Q: What does r2SCAN give for Cu6MnS8Ta (space group P-4m2, No. 115)?
A: The Ta quadrupolar coupling constant C_Q (absolute value) is 91.1 MHz and the highest-frequency Ta NQR line is 19.5 MHz.

Q: What does r2SCAN give for Ti2TaIr3 (space group Pmma)?
A: The Ta quadrupolar coupling constant C_Q (absolute value) is 471 MHz and the highest-frequency Ta NQR line is 99.4 MHz.

Task: estimate the r2SCAN result for F6LaRb2 (space group P-62m, No. 189).
Answer: La quadrupolar coupling constant C_Q (absolute value) 29.2 MHz and highest-frequency La NQR line 6.25 MHz

Q: What does r2SCAN give for LaO6PtSr2 (space group P2_1/c, No. 14)?
A: The La quadrupolar coupling constant C_Q (absolute value) is 23.3 MHz and the highest-frequency La NQR line is 4.86 MHz.

Q: What does r2SCAN give for CsK2O7RbV2 (space group C2/m, No. 12)?
A: The Rb quadrupolar coupling constant C_Q (absolute value) is 21.4 MHz, the highest-frequency Rb NQR line is 10.9 MHz, the EFG tensor eigenvalue V_zz for K is 0.97 ×10²¹ V/m², the EFG asymmetry (K) is 0.64, the K quadrupolar coupling constant C_Q (absolute value) is 1.41 MHz and the highest-frequency K NQR line is 0.754 MHz.

Task: estimate the r²SCAN+U result for CuF8SrZn2 (space group Cmmm, No. 65).
Answer: Cu quadrupolar coupling constant C_Q (absolute value) 147 MHz, highest-frequency Cu NQR line 73.7 MHz, EFG tensor eigenvalue V_zz for Zn 2.46 ×10²¹ V/m², EFG asymmetry (Zn) 0.39, Zn quadrupolar coupling constant C_Q (absolute value) 7.26 MHz and highest-frequency Zn NQR line 2.12 MHz

Q: What does r²SCAN+rVV10 give for NiSe3Ta (space group Ama2, No. 40)?
A: The Ta quadrupolar coupling constant C_Q (absolute value) is 703 MHz and the highest-frequency Ta NQR line is 143 MHz.

Q: What does r²SCAN+U give for Br2F4K2V (space group Fmmm, No. 69)?
A: The V quadrupolar coupling constant C_Q (absolute value) is 12.5 MHz, the highest-frequency V NQR line is 2.68 MHz, the EFG tensor eigenvalue V_zz for Br is 22.5 ×10²¹ V/m², the EFG asymmetry (Br) is 0.19, the Br quadrupolar coupling constant C_Q (absolute value) is 168 MHz and the highest-frequency Br NQR line is 84.6 MHz.

Q: What does r2SCAN give for BiInPd2Ti2 (space group I-42d, No. 122)?
A: The In quadrupolar coupling constant C_Q (absolute value) is 26.1 MHz, the highest-frequency In NQR line is 4.35 MHz, the EFG tensor eigenvalue V_zz for Bi is 4.97 ×10²¹ V/m², the EFG asymmetry (Bi) is 0.00, the Bi quadrupolar coupling constant C_Q (absolute value) is 50.7 MHz and the highest-frequency Bi NQR line is 8.45 MHz.

Task: estimate the r2SCAN result for Y2FePdC (space group P4/mmm).
Answer: Pd quadrupolar coupling constant C_Q (absolute value) 68.1 MHz, highest-frequency Pd NQR line 20.4 MHz, EFG tensor eigenvalue V_zz for C -2.25 ×10²¹ V/m² and EFG asymmetry (C) 0.00

Task: estimate the r²SCAN+U result for CoCsF6 (space group C2/m, No. 12).
Answer: Co quadrupolar coupling constant C_Q (absolute value) 190 MHz and highest-frequency Co NQR line 40.8 MHz

Task: estimate the r²SCAN+rVV10 result for Cl4Cs2F2Th (space group C2/m, No. 12).
Answer: Th quadrupolar coupling constant C_Q (absolute value) 3266 MHz, highest-frequency Th NQR line 972 MHz, EFG tensor eigenvalue V_zz for Cl 2.79 ×10²¹ V/m², EFG asymmetry (Cl) 0.89, Cl quadrupolar coupling constant C_Q (absolute value) 5.51 MHz and highest-frequency Cl NQR line 3.09 MHz

Q: What does r2SCAN give for Ca2Cu2S5Th (space group C2/m, No. 12)?
A: The Cu quadrupolar coupling constant C_Q (absolute value) is 5.85 MHz, the highest-frequency Cu NQR line is 2.92 MHz, the EFG tensor eigenvalue V_zz for Th is 10.4 ×10²¹ V/m², the EFG asymmetry (Th) is 0.59, the Th quadrupolar coupling constant C_Q (absolute value) is 783 MHz and the highest-frequency Th NQR line is 222 MHz.

Q: What does r2SCAN give for InPd14Sc (space group P4/mmm, No. 123)?
A: The In quadrupolar coupling constant C_Q (absolute value) is 7.52 MHz and the highest-frequency In NQR line is 1.25 MHz.

Task: estimate the r2SCAN result for EuPd2Pt3 (space group P6/mmm, No. 191).
Answer: Pd quadrupolar coupling constant C_Q (absolute value) 73.7 MHz and highest-frequency Pd NQR line 22.1 MHz

Q: What does r²SCAN+rVV10 give for AgClSSr (space group R-3m, No. 166)?
A: The Cl quadrupolar coupling constant C_Q (absolute value) is 1.78 MHz and the highest-frequency Cl NQR line is 0.888 MHz.

Q: What does r2SCAN give for Ge12InNi4Yb7 (space group P4/m, No. 83)?
A: The In quadrupolar coupling constant C_Q (absolute value) is 170 MHz and the highest-frequency In NQR line is 28.3 MHz.

Q: What does r2SCAN give for BDy5Ge3 (space group P6_3/mcm, No. 193)?
A: The B quadrupolar coupling constant C_Q (absolute value) is 0.579 MHz and the highest-frequency B NQR line is 0.290 MHz.

Task: estimate the r²SCAN+rVV10 result for Cl6InRbZn (space group P-31c, No. 163).
Answer: Zn quadrupolar coupling constant C_Q (absolute value) 0.181 MHz, highest-frequency Zn NQR line 0.054 MHz, EFG tensor eigenvalue V_zz for In 0.59 ×10²¹ V/m², EFG asymmetry (In) 0.00, In quadrupolar coupling constant C_Q (absolute value) 11.0 MHz and highest-frequency In NQR line 1.83 MHz

Task: estimate the r²SCAN+rVV10 result for Sr(SH)2·2H2O (space group C2/m, No. 12).
Answer: O quadrupolar coupling constant C_Q (absolute value) 8.95 MHz, highest-frequency O NQR line 2.47 MHz, EFG tensor eigenvalue V_zz for S 18.1 ×10²¹ V/m², EFG asymmetry (S) 0.03, S quadrupolar coupling constant C_Q (absolute value) 30.4 MHz and highest-frequency S NQR line 15.2 MHz

Q: What does r²SCAN+rVV10 give for Br8H2KOs (space group P-1, No. 2)?
A: The H quadrupolar coupling constant C_Q (absolute value) is 0.104 MHz and the highest-frequency H NQR line is 0.079 MHz.

Task: estimate the r2SCAN result for MgPd4Ag4 (space group I4/mmm).
Answer: Pd quadrupolar coupling constant C_Q (absolute value) 47.9 MHz, highest-frequency Pd NQR line 14.1 MHz, EFG tensor eigenvalue V_zz for Ag -3.98 ×10²¹ V/m² and EFG asymmetry (Ag) 0.77

Task: estimate the r2SCAN result for Ag4Al3La2Zn (space group P-4m2, No. 115).
Answer: Zn quadrupolar coupling constant C_Q (absolute value) 3.85 MHz and highest-frequency Zn NQR line 1.15 MHz

Q: What does r2SCAN give for Hf2NNiZn (space group P4/nmm, No. 129)?
A: The Zn quadrupolar coupling constant C_Q (absolute value) is 15.5 MHz, the highest-frequency Zn NQR line is 4.66 MHz, the EFG tensor eigenvalue V_zz for N is -3.37 ×10²¹ V/m², the EFG asymmetry (N) is 0.00, the N quadrupolar coupling constant C_Q (absolute value) is 1.66 MHz and the highest-frequency N NQR line is 1.25 MHz.